Within RPBE on rescaled r2SCAN geometries, an unsupported (111) film with a thickness of 0.71 nm, made of cubic scandium trialuminide (Al3Sc) [Pm-3m] (3 atomic layers thick, top surface covered by an ordered chlorine overlayer at 3.5 atoms nm⁻², T = 300 K, current ∥ [10-1]) (remark: not checked against measurements) is found to have a width-normalised Sharvin conductance G_Sh/W of 2.72 G₀/nm, a G_ballistic/A of 0.294 ×10¹⁵ S/m², a ballistic conductance per unit area relative to bulk of 0.524, a conductivity ratio σ/σ_bulk assuming equal, constant relaxation times of 0.254 and a ballistic conductance normalised by that of the bare film for the same transport direction of 0.841.